Computed values

compound & space group & case & functional & remark & mean electron effective mass [electron masses] \\
\hline
AlInPAs & P3m1, trigonal & uniaxial strain ∥ [1$\bar{1}$00]: -1.5% & DFT (PBEsol) & - & 0.09 \\
Al$_{3}$B$_{2}$Sb$_{5}$ & I$\bar{4}$m2, tetragonal & - & TASK & - & 0.26 \\
K$_{2}$CAs$_{2}$ & I4/mmm, tetragonal & - & r2SCAN meta-GGA & - & 0.98 \\
SnMgSi$_{2}$O$_{7}$ & C2, monoclinic & - & DFT (PBEsol) & - & 0.44 \\
Cs$_{3}$TaO$_{2}$S$_{2}$ & Imm2, No. 44 & - & r2SCAN meta-GGA & - & 0.56 \\
Ba2SrPbS4 & P2/m & - & DFT (PBEsol) & doubtful & 0.46 \\
elemental sulfur & P3$_{2}$21, trigonal & 1.5 GPa & GLLB-SC & - & 0.72 \\
C$_{26}$H$_{26}$S$_{2}$ & P$\bar{1}$, triclinic & 1 GPa & DFT-LDA & doubtful & 2.84 \\
LiGeBiS$_{3}$ & P3m1, trigonal & - & r2SCAN meta-GGA & - & 0.31 \\
cadmium mercury zinc telluride CdHgZn$_{2}$Te$_{4}$ & Pm, monoclinic & (001) in-plane biaxial strain of -1.2% & DFT (PBEsol) & - & 0.05 \\
CH$_{3}$N$_{3}$O$_{2}$S & P$\bar{1}$, triclinic & +3% strain along the [001] axis, no transverse cell relaxation & r²SCAN+D3(BJ) & doubtful & 4.71 \\
C$_{4}$O$_{2}$Se$_{4}$ & P2$_{1}$/c, monoclinic & (010) in-plane biaxial strain of +1.5% & PBEsol+D3(BJ) & - & 3.43 \\
Ca2CdAsSb & Cmc21 & - & DFT (PBEsol) & - & 0.12 \\
AuAlO2 & Pna21 & - & LAK & - & 0.99 \\
B8 magnesium telluride & - & +1% strain along the [1$\bar{1}$00] axis, no transverse cell relaxation & r2SCAN meta-GGA & - & 0.29 \\
NaZnP & P-6m2 & - & DFT (PBEsol) & - & 0.40 \\